Computed values

## LaMg6Ge2(001) surface (P4/mmm, tetragonal)
r²SCAN results
adsorption energy of Cl by r2SCAN: -2.06 eV

## CaCuAs (P6_3/mmc, hexagonal)
r²SCAN results
remark: −2.42 eV on another face
adsorption energy of Cl by r2SCAN: -2.67 eV

## Ti8N5 (P-4m2)
r²SCAN results
remark: −2.98 eV on another face
adsorption energy of Cl by r2SCAN: -2.70 eV

## MgRuB (Fddd, orthorhombic)
r²SCAN results
remark: −2.85 eV on another face
adsorption energy of Cl by r2SCAN: -1.99 eV

## MnAl3(0001) surface (P-6m2, hexagonal), slab: large
r²SCAN results
adsorption energy of Cl by r2SCAN: -1.975 eV

## MnCo2Al4(11-20) surface (R-3m, rhombohedral), slab: large
r²SCAN results
adsorption energy of Cl by r2SCAN: -1.54 eV

## δ′-dititanium nitride (I4_1/amd, tetragonal)
r²SCAN results
remark: −2.70 eV on another face
adsorption energy of Cl by r2SCAN: -2.96 eV

## Heusler Co2TiGe(110) surface
r²SCAN results
adsorption energy of Cl by r2SCAN: -2.387 eV

## Al8Si(301) surface (I4/mmm, tetragonal)
r²SCAN results
adsorption energy of Cl by r2SCAN: -1.278 eV

## Ti3TaIn2 (P4/mmm), (110) surface
r²SCAN results
adsorption energy of Cl by r2SCAN: -3.01 eV
adsorption energy of OH by r2SCAN: -2.72 eV
adsorption energy of Cl less that of OH by r2SCAN: -0.298 eV

## DyNi3As2(11-3) surface (C2/m, monoclinic), slab: large
r²SCAN results
adsorption energy of Cl by r2SCAN: -2.00 eV
adsorption energy of OH by r2SCAN: -1.20 eV
adsorption energy of Cl less that of OH by r2SCAN: -0.792 eV

## Ti3N2 (R-3c, rhombohedral)
r²SCAN results
remark: −2.95 eV on another face
adsorption energy of Cl by r2SCAN: -3.23 eV

## Ag8Al(301) surface (I4/mmm, tetragonal), slab: large
r²SCAN results
adsorption energy of Cl by r2SCAN: -1.25 eV

## Zr3Cu4Si2 (P-62m), (11-21) surface
r²SCAN results
adsorption energy of Cl by r2SCAN: -2.73 eV
adsorption energy of OH by r2SCAN: -2.30 eV
adsorption energy of Cl less that of OH by r2SCAN: -0.42 eV

## Cu3AsS4 (P-43m), (100) surface, slab: large
r²SCAN results
adsorption energy of Cl by r2SCAN: 0.08 eV

## TaW7(211) surface (Im-3m, cubic), slab: large
r²SCAN results
adsorption energy of Cl by r2SCAN: -2.78 eV

## ZrAl2Si (I4/mmm), (112) surface
r²SCAN results
adsorption energy of Cl by r2SCAN: -1.599 eV

## Li2CuF4(010) surface (Pc, monoclinic)
r²SCAN results
adsorption energy of Cl by r2SCAN: 1.24 eV

## VMnCo4Si2(11-20) surface (R-3m, rhombohedral), slab: large
r²SCAN results
adsorption energy of Cl by r2SCAN: -1.98 eV
adsorption energy of OH by r2SCAN: -1.15 eV
adsorption energy of Cl less that of OH by r2SCAN: -0.825 eV

## Ti6N(0001) surface (P-31m, trigonal), slab: large
r²SCAN results
adsorption energy of Cl by r2SCAN: -3.05 eV
adsorption energy of OH by r2SCAN: -3.00 eV
adsorption energy of Cl less that of OH by r2SCAN: -0.053 eV